Simulation summary

We ran r2SCAN molecular dynamics on the recoil ejection of SiF3 from the surface of H-passivated Si(110) (initially one H per top-layer Si) with HF added at a coverage of 2.4 nm⁻² (SiF₃ with 1 Si-Si bond to the surface given 5.433 eV of translational energy straight out along the normal, its Si starting 0.95 Å under the highest atom, single run in a 1.25 nm² cell at 0 K) and found that its vertical displacement of SiF₃ at 14.8 fs is 0.51 Å, its vertical displacement of SiF₃ at 31.3 fs is 1.02 Å, its vertical displacement of SiF₃ at 50.8 fs is 1.53 Å, its vertical displacement of SiF₃ at 73.3 fs is 2.02 Å and its vertical displacement of SiF₃ at 101.8 fs is 2.50 Å.